{"compound": "Hf₂CN", "space_group": "P4/nmm", "method": "GAM", "formation energy [eV atom⁻¹]": -0.74}
{"compound": "TaZr₂TiN₂", "space_group": "Amm2", "method": "DFT (r2SCAN)", "formation energy [eV atom⁻¹]": -1.28}
{"compound": "Cr₂AlB", "space_group": "P6₃/mmc", "method": "DFT (LDA)", "formation energy [eV atom⁻¹]": -0.13}
{"compound": "MgCdHg₃Se₅", "space_group": "R3m", "method": "DFT (PBEsol)", "formation energy [eV atom⁻¹]": -0.47}
{"compound": "MgPb₄S₅", "space_group": "R3̄m", "method": "MS1", "remark": "doubtful: it includes the strain energy of another functional's geometry", "formation energy [eV atom⁻¹]": -0.66}
{"compound": "Ag2Cu2TiTe4", "space_group": "I-42m", "method": "vdW-DF-C09", "remark": "doubtful: it includes the strain energy of another functional's geometry", "formation energy [eV atom⁻¹]": -0.10}
{"compound": "TaFe2In", "space_group": "Fm-3m", "method": "r2SCAN+rVV10", "formation energy [eV atom⁻¹]": 0.14}
{"compound": "SrZnOTe", "space_group": "Cmc2₁", "method": "PBEsol+D3", "remark": "doubtful: it includes the strain energy of another functional's geometry", "formation energy [eV atom⁻¹]": -1.59}
{"compound": "CsIn₃Br₄", "space_group": "Cmmm", "method": "DFT (r2SCAN)", "formation energy [eV atom⁻¹]": -1.11}
{"compound": "Zr₃AgZn₂", "space_group": "P4mm", "method": "hybrid DFT (HSE06)", "remark": "doubtful: it includes the strain energy of another functional's geometry", "formation energy [eV atom⁻¹]": -0.16}
{"compound": "In3GaP3As", "space_group": "Amm2", "method": "DFT (PBEsol)", "formation energy [eV atom⁻¹]": -0.23}
{"compound": "Ag2SnSTe2", "space_group": "P3m1", "method": "DFT (r2SCAN)", "formation energy [eV atom⁻¹]": -0.13}